[TASK] an O vacancy near the interface of amorphous Al2O3 on amorphous InGa3Zn2O8, 2.6 Å into the amorphous InGa3Zn2O8 from interface 1, at a site bonded to 1 Ga + 2 Zn (remark: one site in one model; a metastable level in HSE06; the same calculation in HSE06 missed its lab check): E(+1/0) − EV, with EV of amorphous InGa₃Zn₂O₈ = 1.06 eV
[HSE06 hybrid DFT] an O vacancy near the interface of amorphous HfO2 on amorphous InGa3Zn2O8, 0.7 Å into the amorphous InGa3Zn2O8 from interface 2, at a site bonded to 1 Ga + 1 Hf + 1 Zn (remark: one site in one model; one charge is only metastable; not converged with the cell's size; a lower structure may be missing; this method missed its lab check): E(+2/+1) − EV, with EV of amorphous InGa₃Zn₂O₈ = 3.91 eV, trap level (+2/+1) below EC of a-InGa₃Zn₂O₈ = -1.05 eV, E(+2/+1) − EV, with EV of amorphous HfO₂ = 3.83 eV, trap level (+2/+1) below EC of a-HfO₂ = 1.73 eV